Calculated properties

* C13H22O2 (space group Cc): r2SCAN+rVV10 formation energy -0.19 eV per atom
* radium gold fluoride (RaAu₂F₈) (space group I-4): r2SCAN avg. Bader charge (Ra) 1.82 e, avg. Bader charge (Au) 1.54 e, avg. Bader charge (F) -0.61 e
* Zr₆O₂N (space group Pnnm): r2SCAN 4d orbital population per Zr atom (occupied states) 2.8, centroid of the occupied Zr 4d PDOS (EF = 0) -1.86 eV, 2p orbital population per O atom (occupied states) 4.8, centroid of the occupied O 2p PDOS (EF = 0) -6.77 eV, 2p orbital population per N atom (occupied states) 4.1, centroid of the occupied N 2p PDOS (EF = 0) -4.89 eV
* NiAlIO6 (space group P42nm): HSE06 calculated minimum direct band gap 3.07 eV, calculated Eg (with SOC) 3.05 eV
* intermetallic HfZr₅Rh₆ (space group C2/m): r2SCAN plasma frequency ωp 3.63 eV, RMS Fermi velocity 4.78 ×10⁵ m/s, ρλ 18.8 ×10⁻¹⁶ Ω m², minimum plasma frequency 2.47 eV, maximum plasma energy ħω_p 4.34 eV, ρ0λ along the best axis 13.0 ×10⁻¹⁶ Ω m²
* CaInMoF6 (space group P-31c): r2SCAN+U single-crystal elastic constant C11 64.3 GPa, single-crystal elastic constant C12 42.3 GPa, single-crystal elastic constant C13 23.5 GPa, single-crystal elastic constant C33 21.9 GPa, single-crystal elastic constant C44 10.0 GPa, single-crystal elastic constant C15 3.1 GPa
* C4H8N6 (space group P21/c): r2SCAN+rVV10 2p orbital population per C atom (occupied states) 2.6, occupied C 2p band center relative to the valence band maximum -5.04 eV, 1s orbital population per H atom (occupied states) 0.6, occupied H 1s band center relative to the valence band maximum -5.40 eV, 2p orbital population per N atom (occupied states) 3.3, occupied N 2p band center relative to the valence band maximum -4.55 eV
* Yb2OsB6 (space group Pbam): r2SCAN calculated Eg (with SOC) 0.00 eV
* SrSbO₂F (space group P2₁/m): r2SCAN single-crystal elastic constant C11 44.5 GPa, single-crystal elastic constant C12 28.2 GPa, single-crystal elastic constant C13 20.9 GPa, single-crystal elastic constant C22 120 GPa, single-crystal elastic constant C23 28.9 GPa, single-crystal elastic constant C33 67.7 GPa
* intermetallic Ru₃Ir₅ (space group I-4m2): r2SCAN bulk modulus B0 364 GPa
* Cu₁₃Ge₃MoS₁₆ (space group P-43n): r2SCAN avg. Bader charge (Cu) 0.56 e, avg. Bader charge (Ge) 1.35 e, avg. Bader charge (Mo) 1.30 e, avg. Bader charge (S) -0.79 e
* CoRh2Al4 (space group P4/mmm): r2SCAN avg. Bader charge (Co) -1.06 e, avg. Bader charge (Rh) -3.27 e, avg. Bader charge (Al) 1.90 e